| compound | symmetry | case | functional | remark | substitution energy [eV] |
|---|---|---|---|---|---|
| Rh5PtAl6 | C2/m | Ge substituting for Al (next to 6 Al, 2 Pt and 6 Rh), 1 in 18 | GGA-PBEsol | - | 1.62 |
| baddeleyite-type TaNO | - | P incorporated on the N sublattice, 1 in every 16 substituted | HSE | - | 4.72 |
| ZrIrPt2 | P4/mmm | Hf substituting for Zr, 1 in 8 | r2SCAN+SOC | - | -0.16 |
| AgInZrTe3 | P-1 | S substituting for Te (3-fold site), 1 in 18 | GGA-PBEsol | - | -0.63 |
| hexagonal ZrWMo$_2$S$_8$ | No. 187 | Re incorporated on the Mo sublattice, 1 in every 6 substituted | HSE | doubtful: it includes the strain energy of another functional's geometry | 1.68 |
| monoclinic GaAl$_2$PSb$_2$ | No. 8 | As incorporated on the P sublattice, 1 in every 6 substituted | r²SCAN | - | 0.10 |
| triclinic Ca$_5$Ge$_3$O$_{11}$ | No. 2 | Sn incorporated on the Ge sublattice (site 2 of 3), 1 in every 6 substituted | AM05 | doubtful: it includes the strain energy of another functional's geometry | 1.07 |
| triclinic Fe$_3$Al$_2$Si$_3$ | No. 2 | Tl incorporated on the Al sublattice (15-fold site), 1 in every 8 substituted | optB86b-vdW | doubtful: it includes the strain energy of another functional's geometry | 2.65 |
| rhombohedral CaSnO$_3$ | No. 148 | Co incorporated on the Sn sublattice, 1 in every 8 substituted | r2SCAN+rVV10 | - | 3.86 |
| cubic LiNiH$_3$ | No. 221 | N incorporated on the H sublattice, 1 in every 24 substituted | r²SCAN | doubtful | 1.91 |
| rhombohedral Cd$_6$HgSeTe$_6$ | No. 160 | Br incorporated on the Te sublattice (site 4 of 6), 1 in every 18 substituted | PET-OMat-S+D3(BJ) (machine-learned potential) | - | -0.53 |
| tetragonal Rb$_2$TeCl$_2$Br$_4$ | No. 87 | Al incorporated on the Te sublattice, 1 in every 4 substituted | GGA-PBEsol | doubtful | -2.27 |
| In3GaAl4N8 | P3m1 | P substituting for N (site 2 of 8), 1 in 32 | r2SCAN+rVV10 | - | 1.44 |
| monoclinic SrPdIn$_4$ | No. 11 | Au incorporated on the Pd sublattice, 1 in every 4 substituted | SOGGA | doubtful: it includes the strain energy of another functional's geometry | 0.39 |
| tetragonal TaNbRu$_4$Rh$_2$ | No. 123 | Ti incorporated on the Nb sublattice, 1 in every 4 substituted | GGA-PBEsol | - | -0.21 |
| α-Fe | - | W at a substitutional site, 1 in every 32 substituted | r2SCAN+rVV10 | - | 0.50 |
| RhAlCl$_6$ | - | Co incorporated on the Rh sublattice in a sheet, 1 in every 4 substituted | GAM | doubtful: it includes the strain energy of another functional's geometry | 0.89 |
| orthorhombic TaNbFe$_2$B$_2$ | No. 38 | Ru incorporated on the Fe sublattice (next to 1 B, 4 Fe, 1 Nb and 4 Ta), 1 in every 10 substituted | HSE | - | -0.74 |
| trigonal Mg$_2$SiO$_4$ | No. 164 | Cr incorporated on the Si sublattice, 1 in every 6 substituted | r²SCAN | doubtful | 3.37 |
| hexagonal Zr$_4$AuSnC$_2$ | No. 187 | Zn incorporated on the Au sublattice, 1 in every 4 substituted | r²SCAN | doubtful | 0.62 |
| Ti3Sn | Pm-3m | Ga substituting for Sn, 1 in 8 | HSE | - | 0.06 |
| monoclinic MgB$_7$ | No. 12 | Sb incorporated on the Mg sublattice (12-fold site), 1 in every 8 substituted | PBEsol+D3(BJ) | doubtful: it includes the strain energy of another functional's geometry | 6.56 |
| IrSn | P-3m1 | Pb substituting for Ir, 1 in 18 | GGA-PBEsol | doubtful | 1.67 |
| CaPdF4 | I4/mcm | Bi substituting for Ca, 1 in 4 | WC | doubtful: it includes the strain energy of another functional's geometry | 5.43 |